When cubic Pa₂CsO₆ [Fd3̄m, cubic] is calculated with r²SCAN, the NN Pa–O separation is 2.15 Å and the NN Cs–O separation is 3.53 Å.
When rhombohedral LaFe₃B₄O₁₂ [R32, rhombohedral] is calculated with r2SCAN+U, the average partial charge on lanthanum by Bader partitioning is 2.25 e, the average partial charge on iron by Bader partitioning is 2.02 e, the average partial charge on boron by Bader partitioning is 2.42 e and the average partial charge on oxygen by Bader partitioning is -1.50 e.
When tetragonal ZnPd₂Ni [I4/mmm, tetragonal] is calculated with r²SCAN, the average volume per atom is 13.4 Å³/atom.
We ran r²SCAN on rhombohedral Bi₁₀Ba₈O₂₇ [R3̄, rhombohedral] and found that its density of electronic states at εF is 0.062 per eV per atom.
We ran r2SCAN shifted to the HSE06 gap+SOC on monoclinic PbCa₂SrSe₄ [P2/m, monoclinic] and found that its calculated absorption edge offset above Eg is 0.11 eV, its direct-transition absorption onset at α = 10 × 10⁴ cm⁻¹ is 3.03 eV, its α_direct at λ = 589 nm is 0.00 per μm and its ideal solar cell efficiency for a 0.5 μm thick absorber with direct absorption only is 10.8 %.
When tetragonal Ru₄CeB₄ [I4₁/acd, tetragonal] is calculated with r²SCAN, the reflectance at 450 nm is 55 %, the reflectance at 550 nm is 58 %, the reflectance at 633 nm is 59 % and the reflectance at 650 nm is 59 %.
We ran r²SCAN on tetragonal Pt₂RhTi₅ [P4̄m2, tetragonal] and found that its average Bader volume of Ti is 10.8 Å^3, its average Bader volume of Rh is 20.1 Å^3 and its average Bader volume of Pt is 24.7 Å^3.
We ran r2SCAN+U on MgV5O10 [P1] and found that its E_form is -2.49 eV atom⁻¹.